First-principles data

| compound | system | theory | remark | ¹¹⁵In quadrupole coupling C_Q (eQV_zz/h) [MHz] | ηQ |
|---|---|---|---|---|---|
| InGaZnO4 in the amorphous phase | In atom (neighbours O at 2.11, 2.17, 2.20, 2.32 and 2.40 Å; H at 1.82 Å; nearest metal Ga at 3.04 Å; 1.82 Å from the defect) at an O vacancy holding one H (charge -1; as H on metal; the missing O was bonded to 2 In and 1 Ga; nearest metals In at 1.9 Å, In at 2.5 Å, Ga at 3.1 Å, Ga at 3.7 Å and Ga at 3.8 Å) | LAK on r2SCAN geometries | such values missed their lab check, which had only other elements; a learned potential made the glass; it may ionize in a larger cell; metals trap two of the electrons, and in HSE06 such forms are almost never as stable as charge +1 | 351 | 0.61 |